DFT results

- gaseous Hf(MeCp)2Me, name: methylbis(methylcyclopentadienyl)hafnium: r2SCAN-D4//ωB97X-D3(BJ) (remark: not checked against measurements) vertical ionization energy 5.58 eV, adiabatic ionization energy 5.53 eV, adiabatic electron affinity 0.20 eV, anion vertical detachment energy 0.26 eV
- gaseous IrOBr3, name: tribromooxoiridium: r2SCAN-D4//ωB97X-D3(BJ) (remark: not checked against measurements) vertical ionization energy 9.13 eV, adiabatic ionization energy 9.11 eV, vertical electron affinity 2.67 eV, adiabatic electron affinity 3.35 eV, anion vertical detachment energy 3.91 eV
- gaseous SbH2Cl, name: chlorodihydridoantimony: ωB97M-V//ωB97X-D3(BJ) (remark: not checked against measurements) vertical ionization energy 9.96 eV, adiabatic ionization energy (the cation is rearranged) 9.10 eV, vertical electron affinity 0.04 eV, adiabatic electron affinity 0.95 eV, anion vertical detachment energy 1.99 eV
- gaseous VO(OH), name: hydroxooxovanadium: ωB97M-V//ωB97X-D3(BJ) (remark: not checked against measurements) vertical ionization energy 8.83 eV, adiabatic ionization energy 8.17 eV, vertical electron affinity 1.02 eV, adiabatic electron affinity 1.21 eV, anion vertical detachment energy 1.33 eV
- gaseous W(OMe), name: methoxotungsten: r2SCAN-D4//ωB97X-D3(BJ) (remark: not checked against measurements; a ground state's spin is unsure) vertical ionization energy 6.73 eV, adiabatic ionization energy 6.68 eV, vertical electron affinity 0.74 eV, adiabatic electron affinity 0.89 eV
- gaseous HMe-amd, name: N,N'-dimethylacetamidine: r2SCAN-D4//ωB97X-D3(BJ) (remark: this method's mean absolute error is over its lab check's limit) vertical ionization energy 8.00 eV
- gaseous OsOCl3, name: trichlorooxoosmium: CCSD(T)//ωB97X-D3(BJ) (remark: not checked against measurements) vertical ionization energy 9.44 eV, adiabatic ionization energy 9.27 eV, vertical electron affinity 2.99 eV, adiabatic electron affinity 3.34 eV, anion vertical detachment energy 3.42 eV
- gaseous SiBrI2, name: bromodiiodosilyl radical: B2GP-PLYP-D3(BJ)//ωB97X-D3(BJ) (remark: not checked against measurements) vertical ionization energy 8.12 eV, vertical electron affinity 2.20 eV, adiabatic electron affinity 3.13 eV, anion vertical detachment energy 3.63 eV
- gaseous Ir(CO)(NO), name: carbonyl(nitrosyl)iridium: PBE0-D3(BJ)//ωB97X-D3(BJ) (remark: not checked against measurements; the double hybrid and the other functionals disagree) vertical ionization energy 8.91 eV, adiabatic ionization energy 8.65 eV, adiabatic electron affinity 1.58 eV
- gaseous RuF(CO)2, name: dicarbonylfluororuthenium: CCSD(T)//ωB97X-D3(BJ) (remark: not checked against measurements) vertical ionization energy 9.92 eV, vertical electron affinity 2.53 eV, adiabatic electron affinity 2.77 eV, anion vertical detachment energy 2.91 eV
- gaseous OsS, name: osmium monosulfide: B2GP-PLYP-D3(BJ)//ωB97X-D3(BJ) (remark: not checked against measurements) vertical ionization energy 8.35 eV
- gaseous MgEtCl, name: chloro(ethyl)magnesium: B2GP-PLYP-D3(BJ)//ωB97X-D3(BJ) (remark: not checked against measurements) vertical ionization energy 9.20 eV, adiabatic ionization energy 8.48 eV, adiabatic electron affinity 0.51 eV, anion vertical detachment energy 1.07 eV
- gaseous SnMe2F, name: fluorodimethyltin: r2SCAN-D4//ωB97X-D3(BJ) (remark: not checked against measurements) vertical ionization energy 8.05 eV, adiabatic ionization energy 7.14 eV, vertical electron affinity 1.36 eV, adiabatic electron affinity 2.02 eV, anion vertical detachment energy 2.34 eV
- gaseous tBuNHNH2, name: tert-butylhydrazine: PBE0-D3(BJ)//ωB97X-D3(BJ) vertical ionization energy 8.75 eV, adiabatic ionization energy 7.02 eV
- gaseous nPr, name: propyl radical: CCSD(T)//ωB97X-D3(BJ) (remark: not checked against measurements) vertical ionization energy 8.38 eV, adiabatic ionization energy (the cation is rearranged) 7.28 eV
- gaseous SnH3(CF3), name: trihydrido(trifluoromethyl)tin: r2SCAN-D4//ωB97X-D3(BJ) (remark: not checked against measurements) vertical ionization energy 10.89 eV, adiabatic ionization energy 9.66 eV, adiabatic electron affinity 0.42 eV, anion vertical detachment energy 1.91 eV
- gaseous BF2(NH3), name: amminedifluoroboron: B2GP-PLYP-D3(BJ)//ωB97X-D3(BJ) (remark: not checked against measurements) vertical ionization energy 7.07 eV, adiabatic electron affinity (the anion is in loosely held pieces) 0.58 eV, anion vertical detachment energy (the anion is in loosely held pieces) 1.82 eV
- gaseous SiMe3F, name: fluorotrimethylsilane: CCSD(T)//ωB97X-D3(BJ) (remark: not checked against measurements) vertical ionization energy 11.03 eV, adiabatic ionization energy 9.92 eV
- gaseous MnH(CO)3, name: tricarbonylhydridomanganese: ωB97M-V//ωB97X-D3(BJ) (remark: not checked against measurements; a ground state's spin is unsure) vertical ionization energy 7.40 eV, adiabatic ionization energy 6.72 eV
- gaseous Mo(NCMe)2, name: bis(acetonitrile)molybdenum: CCSD(T)//ωB97X-D3(BJ) (remark: not checked against measurements) vertical ionization energy 3.93 eV, adiabatic ionization energy 3.93 eV, adiabatic electron affinity 0.57 eV, anion vertical detachment energy 1.50 eV
- gaseous Ga(NEtMe)3, name: tris(ethylmethylamido)gallium: ωB97M-V//ωB97X-D3(BJ) vertical ionization energy 7.58 eV
- gaseous Ti(C5Me5), name: (pentamethylcyclopentadienyl)titanium: r2SCAN-D4//ωB97X-D3(BJ) (remark: not checked against measurements; a ground state's spin is unsure) vertical ionization energy 5.16 eV, adiabatic ionization energy 5.11 eV, vertical electron affinity 0.29 eV, adiabatic electron affinity 0.32 eV, anion vertical detachment energy 0.33 eV
- gaseous NOI, name: iodooxonitrogen: B2GP-PLYP-D3(BJ)//ωB97X-D3(BJ) (remark: not checked against measurements) vertical ionization energy 9.56 eV, adiabatic ionization energy 9.11 eV, vertical electron affinity 1.58 eV, adiabatic electron affinity (the anion is in loosely held pieces) 2.48 eV
- gaseous InCpCl2, name: dichloro(cyclopentadienyl)indium: r2SCAN-D4//ωB97X-D3(BJ) (remark: not checked against measurements) vertical ionization energy 8.94 eV, adiabatic ionization energy (the cation is rearranged) 8.31 eV, vertical electron affinity 0.55 eV, adiabatic electron affinity (the anion is rearranged) 2.07 eV, anion vertical detachment energy (the anion is rearranged) 3.27 eV
- gaseous Ge(NH2), name: amidogermanium: CCSD(T)//ωB97X-D3(BJ) (remark: not checked against measurements) vertical ionization energy 6.90 eV, adiabatic ionization energy 6.85 eV, adiabatic electron affinity 0.23 eV, anion vertical detachment energy 0.53 eV
- gaseous ZrOBr2, name: dibromooxozirconium: PBE0-D3(BJ)//ωB97X-D3(BJ) (remark: not checked against measurements) vertical ionization energy 10.48 eV, adiabatic ionization energy 9.92 eV, vertical electron affinity 2.00 eV, adiabatic electron affinity 2.15 eV, anion vertical detachment energy 2.27 eV
- gaseous SiF3(OMe), name: trifluoro(methoxy)silane: r2SCAN-D4//ωB97X-D3(BJ) (remark: not checked against measurements) vertical ionization energy 11.75 eV, adiabatic ionization energy 10.89 eV
- gaseous Sb4, name: tetraantimony: PBE0-D3(BJ)//ωB97X-D3(BJ) (remark: not checked against measurements) vertical ionization energy 7.98 eV, adiabatic ionization energy 7.60 eV, adiabatic electron affinity 0.79 eV, anion vertical detachment energy 1.41 eV
- gaseous Ga(MeCp)Me2, name: dimethyl(methylcyclopentadienyl)gallium: ωB97M-V//ωB97X-D3(BJ) (remark: not checked against measurements) vertical ionization energy 8.02 eV, adiabatic ionization energy 7.39 eV, adiabatic electron affinity 0.11 eV, anion vertical detachment energy 1.15 eV
- gaseous SeEtF, name: ethylfluoroselenium: B2GP-PLYP-D3(BJ)//ωB97X-D3(BJ) (remark: not checked against measurements) vertical ionization energy 8.90 eV, adiabatic ionization energy 8.79 eV, adiabatic electron affinity 0.88 eV, anion vertical detachment energy 2.40 eV
- gaseous MoFCl2, name: dichlorofluoromolybdenum: CCSD(T)//ωB97X-D3(BJ) (remark: not checked against measurements) vertical ionization energy 9.35 eV, adiabatic ionization energy 9.11 eV, vertical electron affinity 1.43 eV, adiabatic electron affinity 2.15 eV, anion vertical detachment energy 2.93 eV
- gaseous Ir(OAc), name: (acetato)iridium: PBE0-D3(BJ)//ωB97X-D3(BJ) (remark: not checked against measurements; a ground state's spin is unsure; not a one-electron transition, so may not be a spectrum's first strong band) vertical ionization energy 8.06 eV